According to LAK on r2SCAN geometries, an O atom (bonded to 2 In, 1 Ga and 1 Zn at 1.81 to 2.45 Å) in amorphous InGaZnO4 generated with a cooling rate of 270 K/ps (pristine structure from quench run 5) (remark: such values missed their lab check; a learned potential made the glass) has a quadrupole coupling C_Q of ¹⁷O of 2.24 MHz.
According to TASK on r2SCAN geometries, bulk GaAs (F-43m) in which Ge substitutes for 6.25% of the Ga (N_Ge = 1.4×10²¹ cm⁻³) (periodic dopants in the neutral charge state, lattice vectors of the r2SCAN-relaxed undoped host, spin-orbit effects omitted) (remark: the same calculation in HSE06 missed its lab check) has a calculated change in the band gap (undoped host with as many electrons in jellium) of -0.020 eV.
According to LAK on r2SCAN geometries, GaAs (F-43m) with Cd on 3.12% of the Ga sites (6.9×10²⁰ cm⁻³) (periodic array of neutral dopants, at the undoped r2SCAN lattice, no spin-orbit coupling) (remark: the same calculation in HSE06 missed its lab check) has a calculated change in the band gap on doping (between the host-like band edges) of -0.074 eV.
According to ωB97M-V/SMD//B3LYP-D4, the first intermediate in the aqueous cleavage of the Si-N bond of Si(NH2)3-NHSi(OH)3 (a cluster model of silicon nitride) by water (helped by H3PO4) (3 further explicit waters, etchant at 1 mol/L, associative path; at this point: adduct) has a Si-N Wiberg bond order (bond to the leaving group) of 0.77, an intrinsic atomic orbital charge on the central Si of 1.73 e, an intrinsic atomic orbital charge on the leaving N of -1.19 e and a Si-O Wiberg bond order (new bond) of 0.48.
According to r2SCAN with HSE06 band edges, a Hf atom occupying a Ba lattice site in tetragonal TiBaO3 (under the most favourable growth conditions for the dopant, Δμ_Hf = -2.57 eV and Δμ_Ba = -2.29 eV relative to the elemental phases) (remark: the perfect host is probably unstable at 0 K; not checked against measurements) has a formation energy with Fermi level at valence band top (charge +2) of -4.60 eV and a formation energy with Fermi level in mid gap of -1.30 eV.
According to ωB97M-V//r2SCAN+rVV10, the ligand transfer F* + SiCl4 → Cl* + SiFCl3, which hands Cl to a top Si atom (originally bonded to 3 N and 1 F) on β-Si3N4(0001) with 6.0 F and 6.0 NH per nm² (1.50 nm² cell) (remark: not checked against measurements) has an adsorption energy before reaction (negative if bound) of -0.42 eV, a reaction energy (from the separated reactants to the separated products) of 0.08 eV, a reaction energy (from the separated reactants to the adsorbed products, before desorption) of -0.37 eV and a desorption energy of the gaseous product of 0.46 eV.
At the ωB97M-V//ωB97X-D3(BJ) level, gaseous TaF(NH2) (name: amidofluorotantalum) (remark: a ground state's spin is unsure) shows a change in the cation's energy on relaxing from the neutral's geometry of -0.25 eV and a change in the anion's energy on relaxing from the neutral's geometry of -0.11 eV.
According to ωB97M-V//ωB97X-D3(BJ), the reactant complex of the gas-phase ligand exchange Co(acac)2 + BH3 → CoH(acac) + BH2OC(CH3)(CHC(CH3)(O)) (quartet; acac: acetylacetonate) (remark: not checked against measurements) has an enthalpy at 298 K relative to the separated reactants of -88.7 kJ/mol.
According to HSE06, interstitial H in amorphous In-Ga-Zn oxide (In:Ga:Zn = 2:3:1) (mean over 3 sites with 2 Ga around the hydroxyl's O, Fermi level at the conduction band minimum, against ½H2) (remark: a learned potential made the glass; not checked against measurements) has a formation energy (charge +1) of -0.52 eV.
According to r2SCAN on r2SCAN+rVV10 geometries, intact adsorbed HNEt2 on bare NiAl(110) (coverage 1.08 per nm²) has a work function with the adsorbate of 3.52 eV.
At the r2SCAN+rVV10 level, the reaction O-H* + SiCl4 → O-SiCl3* + HCl on amorphous Si2N2O with 1.7 NH2, 3.4 OH and 3.4 NH per nm² (1.18 nm² cell) (remark: its edge-sharing tetrahedra may be unusually reactive; one patch of a glass that a learned potential made; the slab has a lower form) shows a length of the new Si-O bond in the product of 1.60 Å.
According to binary-encounter-Bethe (BEB) theory on Hartree-Fock orbitals with an ωB97M-V threshold, gaseous SiHFCl (name: chlorofluorosilyl radical) has a peak total electron-impact ionization cross section of 7.02 Å².
According to transition-state theory on r2SCAN+rVV10 (no better than guessing on published processes), the initial uptake of Mo(CO)6 with no inhibitor on pristine Mo(110) compared to a-TiO2 with a surface OH density of 4.1 per nm² (P_prec = 10 Pa) (remark: this method missed its lab check on sticking probabilities; first steps on ideal surfaces, not a film's selectivity; one patch of a glass that a learned potential made; this approach missed its lab check on selectivity; uptake on Mo(110) may be too high) has a log10 of the uptake rate on Mo(110) over that on TiO2 (150 °C) of 11.9, a log10 of the uptake rate on Mo(110) over that on TiO2 (250 °C) of 10.5 and a log10 of the uptake rate on Mo(110) over that on TiO2 (350 °C) of 9.4.
According to LAK on r2SCAN geometries, a Zn atom (bonded to 3 O; to 4 O without the defect; 1.94 Å from the defect) at an O vacancy (charge 0; the missing O was bonded to 4 Zn; nearest metals Zn at 1.7 Å, Zn at 1.9 Å, Zn at 1.9 Å, Zn at 3.0 Å and In at 3.4 Å) in amorphous oxide with a metal composition of In:Ga:Zn = 1:1:4 (remark: such values missed their lab check; a learned potential made the glass; the sign means little, as η is near 1) has a quadrupole coupling C_Q of ⁶⁷Zn of 18.8 MHz.
According to CCSD(T) with measured sublimation enthalpies and rev-vdW-DF2's formation energy of the solid, the net ALD reaction Mo(C6H6)2(g) + 2 SiH3N(CH3)2(g) → MoSi2(s) + 4 H2(g) + 2 CH3NCH2(g) + 2 C6H6(g) has a reaction enthalpy at 298 K of -0.90 eV.
At the ωB97M-V//ωB97X-D3(BJ) level, the gas-phase dissociative electron attachment e⁻ + Hmmp → CH3OCH2C(CH3)2⁻ (as loosely held pieces) + OH (parent molecule: 1-methoxy-2-methyl-2-propanol) (remark: not checked against measurements) shows a thermochemical threshold energy at 0 K of 3.03 eV.
According to r2SCAN, the H–vacancy complex (H_i–V_Hf) in HfO2 (Pca21, #29) (charge -3, C1 symmetry, local vibrational mode: the 2nd highest of 2, a bend or wag of H across its bond to O) has an isotope shift of the harmonic wavenumber (¹⁸O in place of ¹⁶O at an O 0.97 Å from the defect's H) of -5.9 cm-1.
At the RPBE on r2SCAN+rVV10 geometries level, an MFM capacitor at V = 0 (film: Pca21 Hf0.5Zr0.5O2 (001), both electrodes: W (110)) (8 cation layers thick, ordered alloy, bcc W strained to match the film, abrupt interfaces, single domain, polarization relative to cubic fluorite, 1/2 extra F per outermost cation at the top interface, P pointing toward that interface) (remark: the same calculation in HSE06 missed its lab check) shows an electron barrier (interface that the polarization points away from) of 1.52 eV, an electron barrier (interface that the polarization points toward) of 1.75 eV, a hole barrier (interface that the polarization points away from) of 2.67 eV and a hole barrier (interface that the polarization points toward) of 2.43 eV.
According to r2SCAN with HSE06 band edges + a polaron self-interaction correction, a Si atom occupying an O lattice site in rhombohedral NbLiO3 (R3c, #161) (remark: a charge may not be stable; the host's gap is unsure) has a transition level above valence band (+2/+1) of 4.37 eV and a transition level below conduction band (+2/+1) of 0.67 eV.
According to PBEsol, Sc/Nb co-doped tetragonal ZrO2 (P42/nmc) with 3.12% Sc and 3.12% Nb on the cation sites (stress-free, Zr30ScNbO64 SQS supercell, one configuration) (remark: not checked against measurements) has a shortest edge of the pseudocubic cell of 5.065 Å, a middle edge of the pseudocubic cell of 5.066 Å and a longest edge of the pseudocubic cell of 5.176 Å.
At the r2SCAN+rVV10 level, one N2 molecule in amorphous ZrO2 (at one cell's bottleneck, in a ring of 6 Zr and 6 O atoms, centred 1.32 Å from the nearest atom of the undisturbed glass, closest contact N to O 2.09 Å, at the transition state) (remark: a learned potential made the glass; bonds of the glass change; for the intact gas, which may also react with the glass; a lower path may be missing) shows a harmonic wavenumber of the guest with the glass held still (highest mode) of 2400 cm-1, a harmonic wavenumber of the guest with the glass held still (2nd highest mode) of 490 cm-1, a harmonic wavenumber of the guest with the glass held still (3rd highest mode) of 370 cm-1, a harmonic wavenumber of the guest with the glass held still (4th highest mode) of 340 cm-1 and a harmonic wavenumber of the guest with the glass held still (5th highest mode) of 280 cm-1.
According to r2SCAN + Boltzmann transport with a constant relaxation time, NiNbGe (Pnma, #62) (after r2SCAN structural relaxation, unit cell with b < a < c) (remark: this method missed its lab check on Hall coefficients for a constant mean free path; so anisotropic that a polycrystal's value can lie far from the mean) has an ordinary weak-field Hall coefficient at 295 K (negative if electron-like) (field along a) of -2.29 ×10⁻¹⁰ m³/C, an ordinary weak-field Hall coefficient at 295 K (negative if electron-like) (field along b) of 0.315 ×10⁻¹⁰ m³/C, an ordinary weak-field Hall coefficient at 295 K (negative if electron-like) (field along c) of -4.01 ×10⁻¹⁰ m³/C and an ordinary weak-field Hall coefficient at 295 K (negative if electron-like) (averaged over directions) of -2.00 ×10⁻¹⁰ m³/C.
According to ωB97M-V/SMD//B3LYP-D4, the aqueous oxidation of the Ge-H bond of Ge(SiH3)F2-H (a cluster model of SiGe) by H2O2 (3 further explicit waters, etchant at 1 mol/L, multistep oxidation) (remark: this method missed its lab check) has an electronic energy of the reactant complex relative to the separated reactants of -35.8 kJ/mol, an electronic energy of the first transition state relative to the separated reactants (Ge-O forms and H transfer) of -5.9 kJ/mol, an electronic energy of the intermediate relative to the separated reactants (adduct) of -11.8 kJ/mol and an electronic energy of the product complex relative to the separated reactants of -426.9 kJ/mol.
At the HSE06 level, Au on Si's site next to interstitial F in diamond cubic Si (Fd-3m) (charge -1, spin 1/2, about Cs symmetry, nucleus: Si with 4 Si at 2.34 to 2.36 Å, 7.75 Å from the atom with the most spin, mean of 2 alike) (remark: sensitive to the k-mesh; the isotropic part lacks core polarization) shows an isotropic ²⁹Si hyperfine coupling a of -14.8 MHz and an axial ²⁹Si hyperfine coupling b (A∥ = a + 2b) of -2.07 MHz.